DFT results

With PBEsol, we obtain for Pd4Sr2As3 [I-4m2] a logarithmic mean energy of the phonons that couple of 10.4 meV, a London penetration depth without defects of 70 nm, a coherence length without defects of 1268 nm and a product of λ and the phonons' mean square energy of 80 meV².

Calculations on ScHf3 [Cmcm] with r2SCAN yield a logarithmic mean energy of the phonons that couple of 13.6 meV and a product of λ and the phonons' mean square energy in r2SCAN of 82 meV².

Calculations on Ga4Ni2Er3 [P-6] with PBEsol yield a logarithmic mean energy of the phonons that couple of 11.7 meV, a London penetration depth without defects of 66 nm, a coherence length without defects of 2978 nm and a product of λ and the phonons' mean square energy of 84 meV².

Calculations on InRhSm4 [F-43m] with PBEsol yield a logarithmic mean energy of the phonons that couple of 9.0 meV, a London penetration depth without defects of 136 nm, a coherence length without defects of 473 nm and a product of λ and the phonons' mean square energy of 49 meV².